DFT results

[r2SCAN+rVV10] scheelite-type lutetium arsenate: magnetic moment = 0.00 μB/atom